First-principles data

We ran G0W0 from r2SCAN on orthorhombic Li3MgGe (space group No. 63) and found that its G0W0 electron lifetime at 2 eV is 8.9 fs, its single-shot GW inelastic MFP of excited electrons at 2 eV is 4.6 nm, its single-shot GW inelastic MFP of excited electrons at 5 eV is 1.7 nm, its inelastic lifetime τ of 2 eV holes in the G0W0 approximation is 3.5 fs and its inelastic mean free path (IMFP) of 2 eV holes from G₀W₀ is 1.8 nm.
When cubic Nb3Ni2Si (space group No. 227) is calculated with G0W0 from r2SCAN, the G0W0 electron lifetime at 2 eV is 4.7 fs, the single-shot GW inelastic MFP of excited electrons at 2 eV is 1.1 nm, the single-shot GW inelastic MFP of excited electrons at 5 eV is 0.4 nm, the inelastic lifetime τ of 2 eV holes in the G0W0 approximation is 4.5 fs and the inelastic mean free path (IMFP) of 2 eV holes from G₀W₀ is 0.4 nm.
When Mg2Cu3Ge (space group P63/mmc) is calculated with G0W0 from r2SCAN, the G0W0 electron lifetime at 2 eV is 13.9 fs, the single-shot GW inelastic MFP of excited electrons at 2 eV is 9.4 nm, the single-shot GW inelastic MFP of excited electrons at 5 eV is 2.5 nm, the inelastic lifetime τ of 2 eV holes in the G0W0 approximation is 12.8 fs and the inelastic mean free path (IMFP) of 2 eV holes from G₀W₀ is 4.7 nm.
When hexagonal Hf3GaC2 (space group No. 194) is calculated with G0W0 from r2SCAN, the G0W0 electron lifetime at 2 eV is 11.3 fs, the single-shot GW inelastic MFP of excited electrons at 2 eV is 6.0 nm, the single-shot GW inelastic MFP of excited electrons at 5 eV is 1.1 nm, the inelastic lifetime τ of 2 eV holes in the G0W0 approximation is 10.0 fs and the inelastic mean free path (IMFP) of 2 eV holes from G₀W₀ is 3.56 nm.
We ran G0W0 from r2SCAN on LiAl (space group Pm-3m) and found that its G0W0 electron lifetime at 2 eV is 10.1 fs, its single-shot GW inelastic MFP of excited electrons at 2 eV is 11.0 nm, its single-shot GW inelastic MFP of excited electrons at 5 eV is 2.5 nm, its inelastic lifetime τ of 2 eV holes in the G0W0 approximation is 9.1 fs and its inelastic mean free path (IMFP) of 2 eV holes from G₀W₀ is 8.8 nm.
We ran G0W0 from r2SCAN on CrSi2-type TaGe2 and found that its G0W0 electron lifetime at 2 eV is 13.6 fs, its single-shot GW inelastic MFP of excited electrons at 2 eV is 4.8 nm, its single-shot GW inelastic MFP of excited electrons at 5 eV is 1.2 nm, its inelastic lifetime τ of 2 eV holes in the G0W0 approximation is 14.6 fs and its inelastic mean free path (IMFP) of 2 eV holes from G₀W₀ is 4.7 nm.
We ran G0W0 from r2SCAN on cubic TaAu3 (space group No. 221) (start: r²SCAN) and found that its G0W0 electron lifetime at 2 eV is 2.1 fs, its single-shot GW inelastic MFP of excited electrons at 2 eV is 0.9 nm, its inelastic lifetime τ of 2 eV holes in the G0W0 approximation is 5.8 fs, its inelastic mean free path (IMFP) of 2 eV holes from G₀W₀ is 2.6 nm and its single-shot GW inelastic MFP of excited electrons at 5 eV is 0.9 nm.
When orthorhombic WMo (space group No. 65) is calculated with G0W0 from r2SCAN, the G0W0 electron lifetime at 2 eV is 12.6 fs, the single-shot GW inelastic MFP of excited electrons at 2 eV is 7.0 nm, the single-shot GW inelastic MFP of excited electrons at 5 eV is 1.7 nm, the inelastic lifetime τ of 2 eV holes in the G0W0 approximation is 16.8 fs and the inelastic mean free path (IMFP) of 2 eV holes from G₀W₀ is 8.9 nm.